Calculated properties

Task: estimate the rev-vdW-DF2//r2SCAN+rVV10 result for the reaction O-Sb(OEt)2* + Sb(SiMe3)3 → O-Sb(OEt)(Sb(SiMe3)2)* + SiMe3(OEt) (ligand swap with a co-reactant; following O-H* + Sb(OEt)3 → O-Sb(OEt)2* + EtOH; the grafted Sb is bonded to one O of the surface) on hydroxylated α-cristobalite SiO2(101) with 4.9 single silanols per nm² (in-plane supercell area 1.63 nm²) (remark: not checked against measurements; includes a rearrangement after desorption).
Answer: desorption energy of the gaseous product -0.17 eV

Q: What does HSE06-D3(BJ)//r2SCAN+rVV10 give for the etch step *Ga + *PH2 + HBr(g) → *Ga-Br + PH3(g) (HBr turning PH2 into PH3; once the site has reacted with 2 HBr) on adsorbate-free GaP(110) (1.25 nm² slab cell) (remark: not checked against measurements; a better way to the gas may need less)?
A: The desorption energy of the gaseous product is 1.21 eV.

Task: estimate the HSE06-D3(BJ)//r2SCAN+rVV10 result for the reaction O-H* + TiCl4 → O-TiCl3* + HCl (first ligand exchange) on hydroxylated rutile SnO2(110), with 4.7 terminal OH and 4.7 bridging OH per nm² (1.29 nm² cell) (remark: not checked against measurements; includes a rearrangement after desorption; sensitive to the slab's thickness).
Answer: desorption energy of the gaseous product -0.03 eV

Task: estimate the rev-vdW-DF2//r2SCAN+rVV10 result for the reaction O-H* + O-Ti(NMe2)3* → (O)2Ti(NMe2)2* + HNMe2 (later ligand exchange; following O-H* + Ti(NMe2)4 → O-Ti(NMe2)3* + HNMe2; the grafted Ti is bonded to one O and one OH of the surface) on hydroxylated hexagonal La2O3(0001), with 10.0 OH per nm² (1.20 nm² cell) (remark: not checked against measurements; includes a rearrangement after desorption; other bonds change too).
Answer: desorption energy of the gaseous product -0.06 eV

Task: estimate the RPBE//r2SCAN+rVV10 result for the etch step *Ga + *NH + HF(g) + H2O(g) → *Ga-F + *NH-H + H2O(g) (HF splitting its H-F bond over Ga and NH, with H2O as the proton's relay) on GaN(10-10), with one NH2 on each top Ga and one H on each top N (0.99 nm² cell) (remark: not checked against measurements; a better way to the gas may need less).
Answer: desorption energy of the gaseous product 0.40 eV

Task: estimate the HSE06-D3(BJ)//r2SCAN+rVV10 result for the reaction O-H* + O-Ti(OiPr)3* → (O)2Ti(OiPr)2* + iPrOH (later ligand exchange; following O-H* + Ti(OiPr)4 → O-Ti(OiPr)3* + iPrOH; the grafted Ti is bonded to two O and one OH of the surface) on amorphous Ta2O5 with a surface OH concentration of 4.7 per nm² (in-plane supercell area 1.27 nm²) (remark: not checked against measurements; one patch of a glass that a learned potential made).
Answer: desorption energy of the gaseous product 1.76 eV

Q: What does ωB97M-V//r2SCAN+rVV10 give for the etch step *PH2 + *PH → *P + PH3(g) (PH3 forming from PH2 and a neighbouring PH; once the site has reacted with 3 HCl) on adsorbate-free InP(110) (1.47 nm² slab cell) (remark: not checked against measurements; a better way to the gas may need less; the reference surface relaxed to a lower form)?
A: The desorption energy of the gaseous product is 1.20 eV.

Task: estimate the r2SCAN+rVV10 result for the reaction O-SiMe2(NMe2)* + H2O → O-SiMe2(OH)* + HNMe2 (co-reactant's ligand exchange; following O-H* + SiMe2(NMe2)2 → O-SiMe2(NMe2)* + HNMe2; the grafted Si is bonded to one O of the surface) on amorphous InGaZnO4 surface with 6.9 OH groups per square nanometer (A_cell = 1.16 nm²) (remark: not checked against measurements; includes a rearrangement after desorption; one patch of a glass that a learned potential made; the by-product is still bonded).
Answer: desorption energy of the gaseous product -0.49 eV

Q: What does rev-vdW-DF2//r2SCAN+rVV10 give for the ligand transfer F* + MoO2Cl2 → Cl* + MoO2FCl, which hands Cl to a top Zn atom (originally bonded to 4 F and 1 O) on (10-10) surface of fluorinated wurtzite-type ZnO, 11.9 F atoms/nm² (1.34 nm² slab cell) (remark: not checked against measurements; includes a rearrangement after desorption; other bonds change too; the surface is metastable, as it has a lower form)?
A: The desorption energy of the gaseous product is -0.26 eV.

Task: estimate the r2SCAN+rVV10 result for the etch step *RuF3 + *F → RuF4(g) (the Ru is an adatom, and takes F from the terrace) on Ru(10-10) + 1.1 F nm⁻² (terrace) (0.92 nm² slab cell) (remark: not checked against measurements; r2SCAN+rVV10's magnetism here may be an artefact; the open-shell product is less sure).
Answer: desorption energy of the gaseous product 5.42 eV and desorption energy of the gaseous product (from its lowest adsorbed form found) 5.59 eV

Task: estimate the RPBE//r2SCAN+rVV10 result for the etch step *Al + *OH + HBr(g) → *Al-Br + H2O(g) (HBr turning OH into H2O) on AlN(0001), with OH on three in four of the top Al atoms and H2O on the rest (1.00 nm² cell) (remark: not checked against measurements; includes a rearrangement after desorption; other bonds change too; the polar slab has an unscreened field; the surface is metastable, as it has a lower form).
Answer: desorption energy of the gaseous product -0.53 eV

Q: What does HSE06-D3(BJ)//r2SCAN+rVV10 give for the reaction Si-H* + Sn(NMe2)4 → Si-Sn(NMe2)3* + HNMe2 (ligand exchange on a hydrogen-ended surface) on H-terminated Si0.5Ge0.5(100)-(2×1) with one H per dimer atom (in-plane supercell area 1.22 nm²) (remark: not checked against measurements; includes a rearrangement after desorption; one random arrangement of the alloy)?
A: The desorption energy of the gaseous product is -0.20 eV.

Task: estimate the HSE06-D3(BJ)//r2SCAN+rVV10 result for the etch step (*Si)2SiCl2 → the surface without it + SiCl2(g) (SiCl2 leaving; once the site has reacted with 1 Cl2) on Si(111) with one Cl on each top Si atom (1.15 nm² slab cell) (remark: r2SCAN+rVV10 missed its lab check on desorption; an adsorbed atom starts beneath the surface; includes the strain of a crowded layer; other bonds change too).
Answer: desorption energy of the gaseous product 0.20 eV

Task: estimate the r2SCAN+rVV10 result for the etch step *TiF2 + *O + HF(g) + H2O(g) → *TiF2-F + *O-H + H2O(g) (HF splitting its H-F bond over TiF2 and O, with H2O as the proton's relay) on fluorinated rutile TiO2(110), with 5.2 terminal F and 5.2 bridging F per nm² (at a site where one Ti atom starts bonded to O at 1.86, O at 1.90, O at 1.90, O at 2.02, F at 1.97, F at 1.97 Å, 1.15 nm² cell) (remark: not checked against measurements; a better way to the gas may need less; sensitive to the slab's thickness; the product is barely a minimum; the surface is metastable, as it has a lower form).
Answer: desorption energy of the gaseous product 0.69 eV

Q: What does RPBE//r2SCAN+rVV10 give for the reaction O-H* + ZrCp(NMe2)3 → O-Zr(C5H5)(NMe2)2* + HNMe2 (first ligand exchange) on monoclinic ZrO2(-111) with a hydroxylated surface: terminal OH 2.3 nm⁻², bridging OH 2.3 nm⁻², H2O 2.3 nm⁻² (in-plane supercell area 1.33 nm²) (remark: not checked against measurements; includes a rearrangement after desorption)?
A: The desorption energy of the gaseous product is -1.30 eV.

Task: estimate the RPBE//r2SCAN+rVV10 result for the etch step *Ru + *OH + HBr(g) → *Ru-Br + H2O(g) (HBr turning OH into H2O; once the site has reacted with 1 HBr) on adsorbate-free RuO2(110) (1.18 nm² slab cell) (remark: not checked against measurements; a better way to the gas may need less; its electronic state is in doubt; r2SCAN+rVV10's magnetism here may be an artefact).
Answer: desorption energy of the gaseous product 1.38 eV